Relaxed structures from a DFT study of Cl at the (11-24)[1-100] symmetric tilt grain boundary in hcp Ru

They can include metastable forms and reference structures, such as a clean host or a free molecule. Learned potentials proposed many of the starting structures, and made any amorphous part.

A slab (1 Cl and 119 Ru atoms, net moment 5.1 μB), relaxed in r2SCAN with the first 20 atoms held:
120
Lattice="4.6836 -6.8859 0 4.6836 6.8859 0 0 0 37.31" pbc="T T F"
Ru 4.282 -0.715 16.455
Ru 2.748 2.728 16.455
Ru 7.431 2.728 16.455
Ru 4.282 6.171 16.455
Ru 5.079 -5.176 17.073
Ru 1.951 -1.733 17.073
Ru 6.635 -1.733 17.073
Ru 5.079 1.71 17.073
Ru 4.288 -2.728 18.237
Ru 2.741 0.715 18.237
Ru 7.425 0.715 18.237
Ru 4.289 4.158 18.237
Ru 5.077 -5.18 19.399
Ru 1.953 -1.737 19.399
Ru 6.638 -1.737 19.399
Ru 5.076 1.706 19.399
Ru 4.279 -0.718 20.015
Ru 2.751 2.725 20.015
Ru 7.434 2.725 20.015
Ru 4.279 6.168 20.015
Cl 6.907 3.413 4.948
Ru 2.738 1.691 6.517
Ru 7.498 1.697 6.503
Ru 4.257 5.196 6.489
Ru 5.065 -6.184 7.244
Ru 1.909 -2.795 7.242
Ru 6.683 -2.774 7.335
Ru 5.035 0.72 7.289
Ru 4.327 -3.808 8.031
Ru 2.747 -0.363 8.036
Ru 7.379 -0.377 7.992
Ru 4.284 3.092 7.995
Ru 5.054 -1.423 8.814
Ru 1.946 1.992 8.876
Ru 6.63 1.994 8.858
Ru 5.077 5.442 8.857
Ru 4.291 -5.935 9.687
Ru 2.734 -2.508 9.692
Ru 7.427 -2.522 9.726
Ru 4.3 0.929 9.701
Ru 5.076 -3.569 10.537
Ru 1.96 -0.136 10.539
Ru 6.632 -0.137 10.537
Ru 5.071 3.324 10.545
Ru 4.299 -1.182 11.36
Ru 2.734 2.249 11.378
Ru 7.414 2.244 11.357
Ru 4.297 5.702 11.37
Ru 5.083 -5.689 12.212
Ru 1.948 -2.25 12.208
Ru 6.623 -2.247 12.222
Ru 5.087 1.198 12.221
Ru 2.73 0.123 13.046
Ru 4.299 -3.309 13.051
Ru 7.411 0.132 13.052
Ru 4.303 3.57 13.05
Ru 5.073 -0.922 13.898
Ru 1.955 2.52 13.9
Ru 6.638 2.52 13.901
Ru 5.078 5.965 13.898
Ru 4.259 -5.43 14.675
Ru 2.769 -1.987 14.675
Ru 7.455 -1.986 14.681
Ru 4.258 1.46 14.679
Ru 5.048 -3.056 15.613
Ru 1.984 0.387 15.61
Ru 6.667 0.386 15.61
Ru 5.049 3.832 15.616
Ru 5.047 -3.054 20.855
Ru 1.984 0.389 20.855
Ru 6.668 0.388 20.854
Ru 5.046 3.832 20.855
Ru 4.259 -5.437 21.796
Ru 2.771 -1.994 21.796
Ru 7.455 -1.994 21.796
Ru 4.259 1.449 21.796
Ru 5.075 -0.932 22.577
Ru 1.956 2.511 22.577
Ru 6.64 2.511 22.577
Ru 5.075 5.954 22.577
Ru 4.304 -3.317 23.426
Ru 2.727 0.126 23.426
Ru 7.41 0.126 23.426
Ru 4.304 3.569 23.427
Ru 5.084 -5.683 24.243
Ru 1.947 -2.24 24.243
Ru 6.63 -2.24 24.243
Ru 5.084 1.203 24.243
Ru 4.295 -1.198 25.111
Ru 2.736 2.245 25.111
Ru 7.42 2.245 25.11
Ru 4.295 5.688 25.111
Ru 5.078 -3.579 25.938
Ru 1.953 -0.136 25.938
Ru 6.636 -0.136 25.938
Ru 5.078 3.307 25.938
Ru 4.301 -5.955 26.77
Ru 2.73 -2.512 26.77
Ru 7.413 -2.512 26.77
Ru 4.301 0.931 26.77
Ru 5.08 -1.442 27.603
Ru 1.95 2.001 27.603
Ru 6.634 2.001 27.603
Ru 5.08 5.444 27.603
Ru 4.288 -3.831 28.451
Ru 2.743 -0.389 28.452
Ru 7.427 -0.389 28.452
Ru 4.288 3.055 28.451
Ru 5.058 -6.192 29.32
Ru 1.971 -2.748 29.319
Ru 6.655 -2.748 29.319
Ru 5.058 0.694 29.32
Ru 4.313 -1.701 30.047
Ru 2.717 1.741 30.047
Ru 7.401 1.742 30.047
Ru 4.313 5.185 30.047
Ru 5.083 -4.108 30.817
Ru 1.948 -0.664 30.817
Ru 6.632 -0.664 30.817
Ru 5.083 2.778 30.817

A slab (1 Cl and 119 Ru atoms, net moment 5.1 μB), relaxed in r2SCAN with the first 20 atoms held:
120
Lattice="4.6836 -6.8859 0 4.6836 6.8859 0 0 0 37.31" pbc="T T F"
Ru 4.282 -0.715 16.455
Ru 2.748 2.728 16.455
Ru 7.431 2.728 16.455
Ru 4.282 6.171 16.455
Ru 5.079 -5.176 17.073
Ru 1.951 -1.733 17.073
Ru 6.635 -1.733 17.073
Ru 5.079 1.71 17.073
Ru 4.288 -2.728 18.237
Ru 2.741 0.715 18.237
Ru 7.425 0.715 18.237
Ru 4.289 4.158 18.237
Ru 5.077 -5.18 19.399
Ru 1.953 -1.737 19.399
Ru 6.638 -1.737 19.399
Ru 5.076 1.706 19.399
Ru 4.279 -0.718 20.015
Ru 2.751 2.725 20.015
Ru 7.434 2.725 20.015
Ru 4.279 6.168 20.015
Ru 4.287 -1.723 6.493
Ru 2.743 1.72 6.493
Ru 7.427 1.72 6.493
Ru 4.287 5.163 6.493
Ru 5.059 -6.206 7.266
Ru 1.97 -2.763 7.266
Ru 6.654 -2.763 7.266
Ru 5.059 0.68 7.266
Ru 4.314 -3.807 7.983
Ru 2.715 -0.365 7.982
Ru 7.399 -0.365 7.982
Ru 4.314 3.079 7.983
Ru 5.087 -1.439 8.863
Ru 1.944 2.005 8.863
Ru 6.628 2.005 8.863
Ru 5.087 5.447 8.863
Ru 4.294 -5.95 9.701
Ru 2.736 -2.508 9.701
Ru 7.42 -2.508 9.701
Ru 4.294 0.935 9.701
Ru 5.073 -3.574 10.542
Ru 1.957 -0.13 10.541
Ru 6.641 -0.13 10.541
Ru 5.073 3.312 10.542
Ru 4.295 -1.191 11.364
Ru 2.735 2.251 11.365
Ru 7.418 2.251 11.365
Ru 4.295 5.694 11.364
Ru 5.087 -5.691 12.215
Ru 1.944 -2.248 12.215
Ru 6.628 -2.248 12.215
Ru 5.086 1.194 12.215
Ru 4.301 -3.311 13.053
Ru 2.728 0.132 13.053
Ru 7.412 0.132 13.053
Ru 4.301 3.574 13.053
Ru 5.075 -0.923 13.898
Ru 1.955 2.52 13.898
Ru 6.639 2.52 13.898
Ru 5.075 5.963 13.898
Ru 4.259 -5.429 14.676
Ru 2.771 -1.986 14.677
Ru 7.454 -1.987 14.677
Ru 4.259 1.457 14.677
Ru 5.048 -3.056 15.612
Ru 1.982 0.387 15.612
Ru 6.666 0.387 15.612
Ru 5.048 3.83 15.612
Ru 5.047 -3.057 20.858
Ru 1.984 0.385 20.858
Ru 6.666 0.389 20.855
Ru 5.046 3.831 20.856
Ru 4.255 -5.436 21.797
Ru 2.772 -1.991 21.794
Ru 7.453 -1.991 21.796
Ru 4.261 1.449 21.797
Ru 5.075 -0.932 22.58
Ru 1.955 2.513 22.576
Ru 6.638 2.513 22.575
Ru 5.075 5.959 22.568
Ru 4.302 -3.316 23.425
Ru 2.726 0.13 23.424
Ru 7.406 0.125 23.43
Ru 4.301 3.57 23.421
Ru 5.082 -5.682 24.246
Ru 1.947 -2.242 24.244
Ru 6.625 -2.238 24.246
Ru 5.083 1.195 24.252
Ru 4.295 -1.201 25.116
Ru 2.733 2.249 25.111
Ru 7.419 2.247 25.112
Ru 4.29 5.692 25.103
Ru 5.073 -3.589 25.946
Ru 1.954 -0.126 25.931
Ru 5.083 3.314 25.908
Ru 6.637 -0.136 25.954
Ru 4.291 -5.963 26.771
Ru 2.724 -2.508 26.773
Ru 7.418 -2.511 26.781
Ru 4.305 0.929 26.773
Ru 5.085 -1.443 27.618
Ru 1.948 2.015 27.622
Ru 6.639 1.996 27.605
Ru 5.08 5.438 27.591
Ru 4.27 -3.863 28.449
Ru 2.745 -0.375 28.442
Ru 4.284 3.058 28.411
Ru 7.396 -0.359 28.524
Ru 5.074 0.687 29.242
Ru 5.039 -6.198 29.3
Ru 1.953 -2.727 29.293
Ru 6.666 -2.75 29.3
Ru 4.277 -1.753 30.026
Ru 4.341 5.144 29.985
Ru 2.765 1.782 30.101
Ru 7.417 1.763 30.076
Ru 5.14 -4.098 30.791
Ru 1.95 -0.616 30.803
Ru 4.986 2.764 30.846
Cl 6.619 1.916 32.354

A slab (1 Cl and 120 Ru atoms, net moment 7.3 μB), relaxed in r2SCAN with the first 20 atoms held:
121
Lattice="4.6836 -6.8859 0 4.6836 6.8859 0 0 0 37.31" pbc="T T F"
Ru 4.282 -0.715 16.455
Ru 2.748 2.728 16.455
Ru 7.431 2.728 16.455
Ru 4.282 6.171 16.455
Ru 5.079 -5.176 17.073
Ru 1.951 -1.733 17.073
Ru 6.635 -1.733 17.073
Ru 5.079 1.71 17.073
Ru 4.288 -2.728 18.237
Ru 2.741 0.715 18.237
Ru 7.425 0.715 18.237
Ru 4.289 4.158 18.237
Ru 5.077 -5.18 19.399
Ru 1.953 -1.737 19.399
Ru 6.638 -1.737 19.399
Ru 5.076 1.706 19.399
Ru 4.279 -0.718 20.015
Ru 2.751 2.725 20.015
Ru 7.434 2.725 20.015
Ru 4.279 6.168 20.015
Ru 4.287 -1.722 6.493
Ru 2.743 1.72 6.493
Ru 7.427 1.72 6.493
Ru 4.287 5.163 6.493
Ru 5.059 -6.206 7.266
Ru 1.97 -2.763 7.266
Ru 6.653 -2.763 7.266
Ru 5.059 0.68 7.266
Ru 4.314 -3.807 7.983
Ru 2.715 -0.365 7.982
Ru 7.398 -0.365 7.982
Ru 4.314 3.079 7.983
Ru 5.086 -1.439 8.863
Ru 1.944 2.005 8.863
Ru 6.627 2.005 8.863
Ru 5.086 5.447 8.863
Ru 4.293 -5.95 9.701
Ru 2.736 -2.507 9.701
Ru 7.42 -2.508 9.701
Ru 4.293 0.936 9.701
Ru 5.072 -3.574 10.542
Ru 1.957 -0.13 10.541
Ru 6.641 -0.13 10.541
Ru 5.072 3.312 10.542
Ru 4.295 -1.191 11.364
Ru 2.735 2.251 11.365
Ru 7.418 2.251 11.365
Ru 4.295 5.694 11.364
Ru 5.086 -5.691 12.215
Ru 1.944 -2.248 12.215
Ru 6.627 -2.248 12.215
Ru 5.086 1.194 12.215
Ru 4.302 -3.311 13.053
Ru 2.728 0.132 13.053
Ru 7.412 0.132 13.053
Ru 4.301 3.574 13.053
Ru 5.075 -0.923 13.898
Ru 1.955 2.52 13.898
Ru 6.639 2.52 13.898
Ru 5.075 5.963 13.898
Ru 4.259 -5.429 14.677
Ru 2.771 -1.987 14.677
Ru 7.454 -1.986 14.677
Ru 4.259 1.457 14.677
Ru 5.048 -3.056 15.612
Ru 1.982 0.387 15.612
Ru 6.666 0.387 15.612
Ru 5.048 3.83 15.612
Ru 5.047 -3.054 20.855
Ru 1.984 0.389 20.855
Ru 6.668 0.388 20.853
Ru 5.047 3.831 20.855
Ru 4.26 -5.438 21.795
Ru 2.771 -1.994 21.796
Ru 7.455 -1.995 21.797
Ru 4.258 1.448 21.796
Ru 5.076 -0.93 22.574
Ru 1.956 2.51 22.577
Ru 6.64 2.51 22.576
Ru 5.075 5.954 22.578
Ru 4.304 -3.316 23.425
Ru 2.726 0.124 23.429
Ru 7.41 0.126 23.424
Ru 4.304 3.568 23.428
Ru 5.083 -5.684 24.242
Ru 1.946 -2.241 24.244
Ru 6.631 -2.239 24.242
Ru 5.082 1.204 24.243
Ru 4.294 -1.198 25.108
Ru 2.734 2.245 25.113
Ru 7.423 2.244 25.108
Ru 4.295 5.685 25.113
Ru 5.079 -3.575 25.931
Ru 1.955 -0.139 25.945
Ru 6.639 -0.135 25.938
Ru 5.075 3.305 25.94
Ru 4.304 -5.957 26.772
Ru 2.731 -2.513 26.776
Ru 7.416 -2.515 26.772
Ru 4.298 0.931 26.768
Ru 5.073 -1.439 27.603
Ru 1.96 2.005 27.599
Ru 6.631 1.992 27.593
Ru 5.085 5.443 27.605
Ru 4.275 -3.831 28.437
Ru 2.736 -0.385 28.474
Ru 7.429 -0.394 28.453
Ru 4.287 3.035 28.466
Ru 5.05 -6.184 29.284
Ru 1.981 -2.753 29.331
Ru 6.649 -2.742 29.301
Ru 5.074 0.691 29.315
Ru 4.312 -1.718 30.041
Ru 7.404 1.743 30.042
Ru 4.315 5.193 30.043
Ru 2.745 1.753 30.084
Ru 5.067 -4.071 30.841
Ru 1.894 -0.697 30.832
Ru 6.633 -0.666 30.818
Ru 5.121 2.788 30.823
Cl 1.775 1.304 32.34

A slab (1 Cl and 120 Ru atoms, net moment 7.2 μB), relaxed in r2SCAN with the first 20 atoms held:
121
Lattice="4.6836 -6.8859 0 4.6836 6.8859 0 0 0 37.31" pbc="T T F"
Ru 4.282 -0.715 16.455
Ru 2.748 2.728 16.455
Ru 7.431 2.728 16.455
Ru 4.282 6.171 16.455
Ru 5.079 -5.176 17.073
Ru 1.951 -1.733 17.073
Ru 6.635 -1.733 17.073
Ru 5.079 1.71 17.073
Ru 4.288 -2.728 18.237
Ru 2.741 0.715 18.237
Ru 7.425 0.715 18.237
Ru 4.289 4.158 18.237
Ru 5.077 -5.18 19.399
Ru 1.953 -1.737 19.399
Ru 6.638 -1.737 19.399
Ru 5.076 1.706 19.399
Ru 4.279 -0.718 20.015
Ru 2.751 2.725 20.015
Ru 7.434 2.725 20.015
Ru 4.279 6.168 20.015
Ru 4.287 -1.722 6.493
Ru 2.744 1.72 6.493
Ru 7.427 1.72 6.493
Ru 4.287 5.163 6.493
Ru 5.06 -6.206 7.266
Ru 1.97 -2.763 7.266
Ru 6.654 -2.763 7.266
Ru 5.06 0.68 7.266
Ru 4.314 -3.807 7.983
Ru 2.715 -0.365 7.982
Ru 7.399 -0.365 7.982
Ru 4.314 3.079 7.983
Ru 5.087 -1.439 8.863
Ru 1.944 2.005 8.863
Ru 6.628 2.005 8.863
Ru 5.087 5.447 8.863
Ru 4.294 -5.95 9.701
Ru 2.736 -2.508 9.701
Ru 7.42 -2.508 9.701
Ru 4.294 0.935 9.701
Ru 5.073 -3.574 10.541
Ru 1.957 -0.13 10.541
Ru 6.641 -0.13 10.541
Ru 5.073 3.312 10.541
Ru 4.295 -1.191 11.364
Ru 2.735 2.251 11.364
Ru 7.418 2.251 11.364
Ru 4.295 5.694 11.364
Ru 5.087 -5.691 12.215
Ru 1.944 -2.248 12.215
Ru 6.628 -2.248 12.215
Ru 5.087 1.194 12.215
Ru 4.302 -3.312 13.053
Ru 2.728 0.131 13.053
Ru 7.412 0.132 13.053
Ru 4.302 3.574 13.053
Ru 5.075 -0.923 13.898
Ru 1.956 2.52 13.898
Ru 6.639 2.52 13.898
Ru 5.075 5.963 13.898
Ru 4.259 -5.429 14.677
Ru 2.771 -1.987 14.677
Ru 7.455 -1.987 14.677
Ru 4.259 1.457 14.676
Ru 5.048 -3.056 15.612
Ru 1.982 0.387 15.612
Ru 6.666 0.386 15.612
Ru 5.048 3.83 15.612
Ru 5.046 -3.054 20.855
Ru 1.984 0.388 20.855
Ru 6.667 0.389 20.855
Ru 5.046 3.832 20.854
Ru 4.26 -5.437 21.796
Ru 2.773 -1.995 21.796
Ru 7.455 -1.995 21.796
Ru 4.26 1.448 21.796
Ru 5.075 -0.933 22.576
Ru 1.956 2.511 22.578
Ru 6.639 2.513 22.574
Ru 5.075 5.953 22.576
Ru 4.305 -3.318 23.429
Ru 2.727 0.125 23.428
Ru 7.41 0.127 23.426
Ru 4.304 3.569 23.425
Ru 5.085 -5.684 24.244
Ru 1.949 -2.239 24.243
Ru 6.631 -2.241 24.242
Ru 5.084 1.204 24.241
Ru 4.297 -1.197 25.112
Ru 2.736 2.242 25.112
Ru 7.42 2.244 25.108
Ru 4.291 5.688 25.109
Ru 5.076 -3.582 25.945
Ru 1.956 -0.137 25.94
Ru 6.635 -0.132 25.932
Ru 5.076 3.308 25.938
Ru 4.299 -5.956 26.776
Ru 2.733 -2.512 26.768
Ru 7.41 -2.514 26.772
Ru 4.298 0.929 26.772
Ru 5.071 -1.438 27.599
Ru 1.946 2.001 27.604
Ru 6.642 2.005 27.603
Ru 5.083 5.436 27.593
Ru 7.441 -0.388 28.438
Ru 4.295 -3.826 28.474
Ru 2.745 -0.408 28.467
Ru 4.287 3.049 28.454
Ru 5.052 -6.196 29.331
Ru 1.957 -2.751 29.314
Ru 6.665 -2.74 29.285
Ru 5.064 0.701 29.3
Ru 2.715 1.749 30.042
Ru 7.403 1.725 30.043
Ru 4.311 5.184 30.041
Ru 4.286 -1.688 30.084
Ru 5.136 -4.137 30.832
Ru 1.911 -0.655 30.824
Ru 6.645 -0.623 30.842
Ru 5.086 2.774 30.818
Cl 5.259 -2.135 32.338

A slab (1 Cl and 119 Ru atoms, net moment 3.7 μB), relaxed in r2SCAN with the first 20 atoms held:
120
Lattice="4.6836 -6.8859 0 4.6836 6.8859 0 0 0 37.31" pbc="T T F"
Ru 4.282 -0.715 16.455
Ru 2.748 2.728 16.455
Ru 7.431 2.728 16.455
Ru 4.282 6.171 16.455
Ru 5.079 -5.176 17.073
Ru 1.951 -1.733 17.073
Ru 6.635 -1.733 17.073
Ru 5.079 1.71 17.073
Ru 4.288 -2.728 18.237
Ru 2.741 0.715 18.237
Ru 7.425 0.715 18.237
Ru 4.289 4.158 18.237
Ru 5.077 -5.18 19.399
Ru 1.953 -1.737 19.399
Ru 6.638 -1.737 19.399
Ru 5.076 1.706 19.399
Ru 4.279 -0.718 20.015
Ru 2.751 2.725 20.015
Ru 7.434 2.725 20.015
Ru 4.279 6.168 20.015
Cl 6.914 3.415 4.948
Ru 2.736 1.693 6.516
Ru 7.498 1.697 6.502
Ru 4.258 5.196 6.488
Ru 5.065 -6.186 7.244
Ru 1.909 -2.794 7.241
Ru 6.685 -2.773 7.334
Ru 5.035 0.719 7.289
Ru 4.327 -3.808 8.033
Ru 2.748 -0.364 8.037
Ru 7.379 -0.376 7.994
Ru 4.285 3.092 8
Ru 5.054 -1.423 8.813
Ru 1.946 1.993 8.875
Ru 6.63 1.995 8.857
Ru 5.077 5.441 8.857
Ru 4.291 -5.935 9.687
Ru 2.734 -2.508 9.692
Ru 7.427 -2.522 9.726
Ru 4.301 0.929 9.701
Ru 5.076 -3.57 10.538
Ru 1.96 -0.136 10.538
Ru 6.632 -0.137 10.537
Ru 5.071 3.324 10.545
Ru 4.299 -1.182 11.36
Ru 2.734 2.25 11.378
Ru 7.414 2.244 11.357
Ru 4.298 5.702 11.37
Ru 5.083 -5.689 12.211
Ru 1.948 -2.249 12.208
Ru 6.623 -2.247 12.222
Ru 5.087 1.198 12.221
Ru 2.73 0.123 13.045
Ru 4.299 -3.309 13.051
Ru 7.411 0.132 13.052
Ru 4.303 3.57 13.05
Ru 5.074 -0.922 13.898
Ru 1.955 2.52 13.9
Ru 6.638 2.52 13.901
Ru 5.079 5.965 13.898
Ru 4.259 -5.43 14.675
Ru 2.769 -1.987 14.675
Ru 7.455 -1.986 14.681
Ru 4.258 1.461 14.679
Ru 5.048 -3.056 15.613
Ru 1.984 0.387 15.61
Ru 6.667 0.386 15.61
Ru 5.049 3.832 15.615
Ru 5.047 -3.054 20.855
Ru 1.984 0.389 20.855
Ru 6.668 0.388 20.854
Ru 5.046 3.832 20.855
Ru 4.259 -5.437 21.796
Ru 2.771 -1.994 21.796
Ru 7.455 -1.994 21.796
Ru 4.259 1.449 21.796
Ru 5.075 -0.932 22.577
Ru 1.956 2.511 22.577
Ru 6.64 2.511 22.577
Ru 5.075 5.954 22.577
Ru 4.304 -3.317 23.426
Ru 2.727 0.126 23.426
Ru 7.41 0.126 23.426
Ru 4.304 3.569 23.427
Ru 5.084 -5.683 24.243
Ru 1.947 -2.24 24.243
Ru 6.63 -2.24 24.243
Ru 5.084 1.203 24.243
Ru 4.295 -1.198 25.111
Ru 2.736 2.245 25.111
Ru 7.42 2.245 25.11
Ru 4.295 5.688 25.111
Ru 5.078 -3.579 25.938
Ru 1.953 -0.136 25.938
Ru 6.636 -0.136 25.938
Ru 5.078 3.307 25.938
Ru 4.301 -5.955 26.77
Ru 2.73 -2.512 26.77
Ru 7.413 -2.512 26.77
Ru 4.301 0.931 26.77
Ru 5.08 -1.442 27.603
Ru 1.95 2.002 27.603
Ru 6.634 2.001 27.603
Ru 5.08 5.444 27.603
Ru 4.288 -3.831 28.451
Ru 2.743 -0.389 28.452
Ru 7.427 -0.389 28.452
Ru 4.288 3.055 28.451
Ru 5.058 -6.191 29.32
Ru 1.971 -2.748 29.319
Ru 6.655 -2.748 29.319
Ru 5.058 0.694 29.32
Ru 4.313 -1.701 30.047
Ru 2.717 1.742 30.047
Ru 7.401 1.742 30.047
Ru 4.313 5.185 30.047
Ru 5.083 -4.108 30.817
Ru 1.948 -0.663 30.817
Ru 6.632 -0.664 30.817
Ru 5.083 2.778 30.817
